trigonal Ga₃InTeSe₃ (space group P3m1, #156), P replacing Se (site 2 of 3), 1/12 substitution by PBE+D3(BJ) → unit-cell edge length a 3.932 Å, c 16.07 Å, average bond length at the dopant site (3 nearest neighbors) 2.493 Å, lattice volume change on a per-atom basis -1.361 %
rhombohedral GaS (space group R3̄m, #166), As replacing S, +2.4% (0001) epitaxial strain, dopant fraction 1/32 by PBE+D3(BJ) → unit-cell edge length a 3.703 Å, c 22.55 Å, average bond length at the dopant site (3 nearest neighbors) 2.427 Å, lattice volume change on a per-atom basis -0.690 %
beta-GaSe (space group P6₃/mmc, #194), Ge replacing Ga, 1/16 substitution by PBE+D3(BJ) → unit-cell edge length a 3.790 Å, c 15.95 Å, average bond length at the dopant site (4 nearest neighbors) 2.546 Å, lattice volume change on a per-atom basis 0.402 %
rhombohedral FeNiSb (space group R3m, #160), Au replacing Ni, 1/8 substitution by r2SCAN → unit-cell edge length a 4.113 Å, c 10.44 Å, average bond length at the dopant site (8 nearest neighbors) 2.688 Å, lattice volume change on a per-atom basis 3.174 %
GaInO3 (space group R3) by PBEsol → unit-cell edge length a 5.346 Å, c 14.02 Å
Tl, (0001) film, about 14 Å thick by PBE → unit-cell edge length a 3.618 Å, average nearest-neighbor distance ⟨dNN⟩ 3.455 Å, distance between the outermost atomic planes 11.05 Å
cubic AlCo₄CuSe₈ (space group F4̄3m, #216), As replacing Se (next to 3 Co and 1 Cu), 6.25% As substitution by PBE → unit-cell edge length a 10.14 Å, average bond length at the dopant site (4 nearest neighbors) 2.372 Å, lattice volume change on a per-atom basis -0.170 %
triclinic Zr₄Hf₃N₇ (space group P1̄, #2) by r2SCAN → unit-cell edge length a 6.431 Å, lattice parameter b 7.213 Å, c 8.550 Å